Simulation summary

[GGA-PBEsol] (010)-oriented YZrPt2 surface (Amm2, #38), 5.3 Å thick film: DOS near E_F (about ±0.2 eV) = 0.756 states/eV per atom
[r²SCAN] Mg5CdSe4S2 (Cm, #8): E_form = -1.40 eV/atom
[GGA-PBE] Si4Ge3C (P-43m, #215), In_{Si} defect, 1 out of 16: ΔE_sub = 0.73 eV
[r2SCAN+D3(BJ)] NbMoSe4 (P-6m2, #187), Nb_{i}^× defect, 24 atoms per supercell: maximum host-atom displacement Δr_max = 0.186 angstrom
[r²SCAN] BiSb3SeTe5, sheet: ionisation energy = 5.08 eV
[PBE0@PBE] In3GaTe2Se2 (Cm, #8), sheet, 2-layer slab (remark: doubtful): ionisation energy = 5.92 eV
[GGA-PBE] Cd2SeS (P-4m2, #115): calculated band-gap energy = 0.71 eV
[PET-OMat-S (machine-learned potential)] tungsten mononitride (WN) (P6_3mc, #186), (10-10) face, 7.5 Å thick film: specific surface energy = 1.20 J/m2
[r²SCAN] (11-20)-oriented MgZnO2 surface (R3m, #160), 8.1 Å thick film: specific surface energy = 1.35 J/m2
[SevenNet-l3i5 (machine-learned potential)] GdRuPdSi2 (I-4m2, #119): C44 = 46.58 GPa
[PBE+D3(BJ)] NbSeTe (P6_3mc, #186), sheet, 3-layer slab: mean distance to the closest neighbouring atom = 2.657 angstrom, thickness between the outermost atoms = 16.68 angstrom, average interlayer spacing = 6.576 angstrom
[PET-OMat-S (machine-learned potential)] Si6Sn5Ge (Cm, #8): V/N = 26.8 Å³ per atom